Calculated properties

- Mn3FeNi4 (space group No. 123): rVV10 orbital moment m_orb of the most strongly magnetic element 0.014 μ_B, polycrystalline Poisson's ratio ν (Hill average) 0.330, polycrystalline longitudinal elastic wave velocity v_l 5.634 km/s, S-wave velocity of the polycrystalline material 2.839 km/s, elastic Debye temperature θ_D 410.8 K
- Hf2MnCo3 (space group No. 166), (0001) plane strained biaxially by -0.5%: r²SCAN (remark: doubtful) orbital moment m_orb of the most strongly magnetic element 0.003 μ_B, strain energy 0.756 meV/atom, average in-plane stress (tensile positive) -1.732 GPa
- Ru2CoPt4Cu (space group P4/mmm), -0.5% biaxial strain in the (001) plane: r²SCAN (remark: doubtful) orbital moment m_orb of the most strongly magnetic element 0.077 μ_B, strain energy 0.672 meV/atom, average in-plane stress (tensile positive) -1.373 GPa
- TaMnNi2 (space group No. 139), in the unit cell of TaMnPt2: GGA-PBEsol orbital moment m_orb of the most strongly magnetic element 0.000 μ_B
- Mn2CdGa (space group No. 123): GGA-PBEsol orbital moment m_orb of the most strongly magnetic element 0.011 μ_B
- LaMnSiN (space group P4/nmm), -2.4% uniaxial strain along [001]: r²SCAN (remark: doubtful) orbital moment m_orb of the most strongly magnetic element 0.015 μ_B, strain energy 6.044 meV/atom, σ_uniaxial (tensile > 0) -5.016 GPa
- MgMnSi (space group No. 129), uniaxial strain ε = -1.2% along [001]: r²SCAN (remark: doubtful) orbital moment m_orb of the most strongly magnetic element 0.021 μ_B, strain energy 1.198 meV/atom, σ_uniaxial (tensile > 0) -1.962 GPa
- Mn2CoGe (space group No. 123), (001) plane strained biaxially by +3%: BEEF-vdW orbital moment m_orb of the most strongly magnetic element 0.022 μ_B, strain energy 9.952 meV/atom, average in-plane stress (tensile positive) 3.599 GPa
- gamma′-AlCo3, +3% equibiaxial strain in (001), other strain components zero: GGA-PBEsol orbital moment m_orb of the most strongly magnetic element 0.093 μ_B, strain energy 23.91 meV/atom, average in-plane stress (tensile positive) 10.91 GPa
- MnRu2PdCo2 (space group P4mm): rVV10 (remark: not the ground state) orbital moment m_orb of the most strongly magnetic element 0.024 μ_B, polycrystalline Poisson's ratio ν (Hill average) 0.276, polycrystalline longitudinal elastic wave velocity v_l 5.404 km/s, S-wave velocity of the polycrystalline material 3.004 km/s, elastic Debye temperature θ_D 422.1 K
- FePt2Ag (space group No. 123), in the unit cell of FePt2Zn: GGA-PBEsol orbital moment m_orb of the most strongly magnetic element 0.049 μ_B
- VMn2Si (space group P4/mmm): GGA-PBEsol orbital moment m_orb of the most strongly magnetic element 0.011 μ_B
- FeCo2Ga (space group Fm-3m): GGA-PBEsol orbital moment m_orb of the most strongly magnetic element 0.051 μ_B
- TiOsFeAl (space group No. 216): GGA-PBEsol orbital moment m_orb of the most strongly magnetic element 0.076 μ_B
- MnFe2Si (space group Fm-3m), +2% biaxial strain in the (001) plane, other dimensions held: GGA-PBEsol orbital moment m_orb of the most strongly magnetic element 0.017 μ_B, strain energy 13.12 meV/atom, average in-plane stress (tensile positive) 9.844 GPa
- TiMnFePt (space group Pmmm): GGA-PBEsol orbital moment m_orb of the most strongly magnetic element 0.052 μ_B, Hill shear modulus 67.89 GPa, isotropic Young's modulus in the Voigt–Reuss–Hill (VRH) scheme 180.7 GPa, polycrystalline Poisson's ratio ν (Hill average) 0.331, polycrystalline longitudinal elastic wave velocity v_l 4.927 km/s, S-wave velocity of the polycrystalline material 2.477 km/s
- MnCo2Sn (space group No. 225): GGA-PBEsol orbital moment m_orb of the most strongly magnetic element 0.019 μ_B
- Co3Al4 (space group I4/mmm), -0.75% biaxial strain in the (001) plane: r²SCAN (remark: doubtful) orbital moment m_orb of the most strongly magnetic element 0.041 μ_B, strain energy 0.979 meV/atom, average in-plane stress (tensile positive) -1.601 GPa
- LaFe2Ga (space group P63/mmc): r²SCAN (remark: doubtful) orbital moment m_orb of the most strongly magnetic element 0.055 μ_B
- VCrMnGe (space group No. 216), uniaxial strain ε = -3.6% along [110]: GGA-PBEsol (remark: doubtful) orbital moment m_orb of the most strongly magnetic element 0.011 μ_B, strain energy 12.92 meV/atom, σ_uniaxial (tensile > 0) -9.055 GPa
- gamma-MnS (space group P63mc), at 1 GPa: GGA-PBEsol (remark: not the ground state) orbital moment m_orb of the most strongly magnetic element 0.005 μ_B
- CoV (space group Pm-3m), +1% uniaxial strain along [110]: GGA-PBEsol orbital moment m_orb of the most strongly magnetic element 0.037 μ_B, strain energy 0.599 meV/atom, σ_uniaxial (tensile > 0) 1.876 GPa
- Heusler MnPd2In, (001) plane strained biaxially by +2%: GGA-PBEsol orbital moment m_orb of the most strongly magnetic element 0.010 μ_B, strain energy 1.762 meV/atom, average in-plane stress (tensile positive) 1.068 GPa
- CaCrRh2 (space group No. 123): LDA orbital moment m_orb of the most strongly magnetic element 0.027 μ_B